[r²SCAN+U] cubic PbTiF6 (Fm-3m), element: K: magnitude of ΔV per incorporated K atom = 1.6 Å^3, average potassium insertion voltage = 2.38 V, specific capacity Q at full K insertion = 66 mAh/g